Q: What does DFT (PBEsol) give for KAgAl2S4 [I-42m]?
A: The CBM effective mass is 0.27 m₀.

Task: estimate the DFT (r2SCAN) result for In3Al2GaSb6 [P31m].
Answer: CBM effective mass 0.06 m₀

Task: estimate the r2SCAN+rVV10 result for GeAs4STe6 [P-3m1].
Answer: CBM effective mass 0.19 m₀

Q: What does WC give for SrSnSe2 [R-3m]?
A: The CBM effective mass is 0.20 m₀.

Q: What does DFT (LDA) give for Al3P2As [P3m1]?
A: The CBM effective mass is 0.31 m₀.

Q: What does DFT (PBEsol) give for ordered CdTe0.25Se0.75 [P-43m]?
A: The CBM effective mass is 0.04 m₀.

Q: What does DFT (r2SCAN) give for Ca3Hf2PbO9 [P-3m1]?
A: The CBM effective mass is 0.49 m₀.

Q: What does hybrid DFT (HSE06) give for Al2Ga3N3O3 [Pmm2]?
A: The CBM effective mass is 0.30 m₀.